First-principles data

* cubic AlAs, B-for-As substitution, q = -2: DFT (PBEsol) diagonal element of the isotropic on-site force-constant matrix of B 14.2 eV/Å²